Computed values

Task: estimate the DFT-r2SCAN result for MgKPO$_{4}$ (Pna2$_{1}$).
Answer: high-frequency dielectric constant 2.32